Simulation summary

| Compound | Space group | Method | Remark | Bulk modulus [GPa] |
|---|---|---|---|---|
| monoclinic Pt₄Al₃Ge | Pm | GGA-PBEsol | - | 156 |
| hexagonal HfPdZn₄ | P6/mmm | GGA-PBEsol | - | 134 |
| cubic ordered LiAlSi₀.₇₅Ge₀.₂₅ | P4̄3m | PET-OMAD-S (machine-learned potential) | - | 64 |
| BaZnSi3 | I-4m2 | PET-MAD-S 1.6 (machine-learned potential) | - | 62 |
| Cd2GeO4 | C2/m | GGA-PBEsol | - | 111 |
| Nb5Sn | Cmmm | GGA-PBEsol | - | 175 |
| monoclinic SnGe₅S₂Te₄ | Cm | GGA-PBEsol | - | 44 |
| AgIrS2 | R-3m | GGA-PBEsol | - | 114 |
| hexagonal ordered Sc₂In₀.₅Ga₀.₅C | P6̄m2 | SevenNet-l3i5 (machine-learned potential) | - | 85 |
| BaPdTe | P-6m2 | rev-vdW-DF2 | - | 52 |
| trigonal TaSi₄C₅ | P3m1 | GGA-PBEsol | - | 216 |
| Sn3SiO8 | Immm | PET-OMat-S (machine-learned potential) | - | 181 |
| rhombohedral Cr₃N₂ | R3̄m | PET-OMat-S (machine-learned potential) | - | 139 |
| Cs3Bi3Te2SSe3 | Cm | HISS | - | 27 |
| tetragonal Ta₈In | I4/mmm | PET-OMat-S (machine-learned potential) | - | 168 |
| hexagonal Li₆InSn | P6̄m2 | MACE-MPA-0 (machine-learned potential) | - | 24 |
| cubic Hf₃P₄ | I4̄3d | GGA-PBEsol | - | 148 |
| tetragonal IrCuZnSn | I4̄m2 | HSE | - | 162 |
| trigonal NiAuBi₂ | P3̄m1 | HSE | - | 89 |
| hexagonal ZrMoN₂ | P6̄ | PET-OMAD-S (machine-learned potential) | - | 266 |
| VMo2Co9 | P-3m1 | GGA-PBEsol | - | 288 |
| tetragonal WRuPtNi | I4̄m2 | PET-OMat-S (machine-learned potential) | - | 275 |
| cubic ScCo₃Al₄ | Im3̄m | GGA-PBEsol | - | 140 |
| tetragonal SrAgO₂ | P4/mmm | GGA-PBEsol | - | 106 |
| tetragonal BaMg₄Ge₂Si | P4/mmm | PET-MAD-S 1.6 (machine-learned potential) | - | 51 |
| rhombohedral TiSn₂Se₆ | R3̄ | r2SCAN+D3(BJ) | doubtful: it relaxed to a cell whose proportions differ from the given one's by over 8% | 32 |
| hexagonal Ru₇Ir | P6̄m2 | GGA-PBEsol | - | 354 |
| rhombohedral ordered AlP₀.₂₅As₀.₇₅ | R3m | GGA-PBEsol | - | 76 |
| hexagonal Sr₃BAsO₃ | P6₃/mmc | SevenNet-l3i5 (machine-learned potential) | - | 56 |
| InGaAl4Te6 | Cm | rVV10 | - | 23 |
| rhombohedral YInS₃ | R3c | SevenNet-0 (machine-learned potential) | - | 70 |
| rhombohedral Rb₂AuF | R3̄m | GAM | - | 16 |